At the r2SCAN+rVV10 level, monoclinic LiCrP2S6 (C2/c) shows a 44 component of the elastic stiffness tensor in Voigt notation of 7.7 GPa, a 55 component of the elastic stiffness tensor in Voigt notation of 8.8 GPa, a 66 component of the elastic stiffness tensor in Voigt notation of 33.2 GPa, a 15 component of the elastic stiffness tensor in Voigt notation of 1.6 GPa, a 25 component of the elastic stiffness tensor in Voigt notation of -2.0 GPa and a 35 component of the elastic stiffness tensor in Voigt notation of 0.7 GPa.